DFT results

compound & system & method & remark & ⁷¹Ga quadrupole coupling constant (C_Q) [MHz] \\
\hline
amorphous InGaZnO4 & Ga atom (bonded to 4 O; 3.96 Å from the defect) at interstitial H (charge -1; as H on metal; nearest metals In at 1.9 Å, In at 2.2 Å, Ga at 2.6 Å, Ga at 2.6 Å and Zn at 2.8 Å) & LAK on r2SCAN geometries & such values missed their lab check; a learned potential made the glass; usually not the lowest form at this charge & 19.4 \\